DFT results

Compound	Space group	System	Theory	Result
ordered In0.75Al0.25P	R3m, no. 160	Fe-for-Al substitution, 1 in 4	PBEsol	length of lattice vector a 4.076 Å; unit-cell edge length c 39.85 Å; average nearest-neighbor distance at the 4-coordinate dopant site 2.364 Å; ΔV/V (per-atom volumes) -0.568 %
ordered Sc0.5Al0.5N	P3m1, no. 156	-	PBEsol	length of lattice vector a 3.327 Å; unit-cell edge length c 5.118 Å
Hf4Zr2C3N3	Cm, no. 8	-	PBE	length of lattice vector a 16.97 Å; lattice parameter b 3.270 Å; unit-cell edge length c 5.664 Å; angle between the a and c axes of the conventional cell 109.5 °
ordered Ge0.25Si0.75O2	C2/m, no. 12	N-for-O substitution (site 2 of 3), 6.25% N	PBEsol	length of lattice vector a 8.512 Å; lattice parameter b 5.492 Å; unit-cell edge length c 4.263 Å; average nearest-neighbor distance at the 3-coordinate dopant site 1.834 Å; ΔV/V (per-atom volumes) 0.807 %